| crystal | symmetry | method | real part of the relative permittivity at 633 nm | imaginary part of the dielectric constant at a wavelength of 633 nm |
|---|---|---|---|---|
| Zn2Cu2MgSr | P-3m1 | r²SCAN | -11 | 14 |
| Ag6ScCa5 | Cmmm | r²SCAN | -8.4 | 9.8 |
| SnNiHo | P-62m | r²SCAN | 0.71 | 24 |
| Zn4HfSc3 | P4/mmm | r²SCAN | 2.5 | 20 |
| La2SbTe | Pmmn | r2SCAN+rVV10 | 8.2 | 5.2 |
| RuTbAsO | P4/nmm | r²SCAN | 17 | 13 |
| Pd2Sr2Si | C2/c | r²SCAN | -3.8 | 14 |
| NiLuBC | P4/nmm | r²SCAN | 3.9 | 22 |